DFT results

Crystal, Symmetry, System, Theory, Strain normal to the (110) plane [%]
tetragonal ordered BaZr0.5Ti0.5O3, P4/mmm, -1% biaxial strain in the (110) plane, DFT (PBE), 0.648
TiTaRu2, P4/mmm, +2% biaxial strain in the (110) plane, DFT (PBEsol), -2.050
tetragonal ordered InSb0.25As0.5P0.25, P-42m, -1% biaxial strain in the (110) plane, DFT (PBEsol), 0.768
tetragonal LaRhGe3, I4mm, +3% biaxial strain in the (110) plane, r2SCAN meta-GGA, -2.239